DFT results

- rhombohedral ScZnAsSe (space group R3m): DFT-HSE06 electron effective mass m* 0.20 m_e
- trigonal Ir₂Pt (space group P-3m1): SCAN+rVV10 volume per atom 13.9 A^3/atom
- rhombohedral Cd₃GeI₈ (space group R-3m), -0.5% biaxial strain parallel to (0001): rVV10 volume per atom 36.5 A^3/atom
- cubic BiSnCu (space group F-43m), 3 GPa: GAM volume per atom 24.8 A^3/atom
- trigonal Sn₂NbCa₃O₉ (space group P-3m1): vdW-DF-cx (remark: doubtful: a missing or small moment may come from starting with too little spin, or none) calculated VBM–CBM gap 0.00 eV
- tetragonal Ga₃Co₄Ge (space group P4/mmm), -0.5% strain applied along the [110] axis: HSE12s calculated VBM–CBM gap 0.00 eV
- tetragonal Al₂GaP₂As (space group I-4m2), +4.5% [110] uniaxial strain, lateral dimensions fixed: DFT-r2SCAN E_strain 17.00 meV atom⁻¹, axial stress under uniaxial loading (tensile positive) 5.696 GPa
- hexagonal molybdenum monophosphide (space group P-6m2): r2SCAN+SOC average DOS within approximately ±0.2 eV of the Fermi level 0.376 states/eV per atom, ⟨v_F⟩ 6.340 10⁵ m/s